First-principles data

Within HSE, BaGd2Se3 (C2/m, monoclinic) is found to have an energy of formation of -2.0 eV/atom. C20H16Br4FeS8Se8 (P-1) (-2.4% biaxial strain in the (010) plane) was studied in HSE06+D3(BJ), where its theoretical band gap equals 0.0 eV. W4Ta3ReSn4 (Amm2) (on the lattice of W4ReMo3Sn4) was studied in r2SCAN+rVV10, where its theoretical band gap equals 0.0 eV. KNiO6I (P312, trigonal) (+2.4% [0001] uniaxial strain, lateral dimensions fixed) was studied in r²SCAN (remark: doubtful), where its hole mass (harmonic mean over directions) equals 4.446 m_e. hexagonal strontium nickelate (P6_3/mmc, hexagonal) was studied in PET-OMat-S+D3(BJ) (machine-learned potential), where its volume equals 12 Å³/atom. Within SevenNet-0+D3(BJ) (machine-learned potential), ZrTiNi2Si2 (R3m, rhombohedral) is found to have a bulk modulus of 149 GPa. Within PET-MAD-S 1.6 (machine-learned potential), SnCd2STe2 (Imm2, orthorhombic) is found to have an energy of formation of -0.4 eV/atom. Co2S (Cmcm, orthorhombic) (under 8 GPa) was studied in vdW-DF, where its density of states within about 0.2 eV of the Fermi level equals 0.891 states/eV per atom.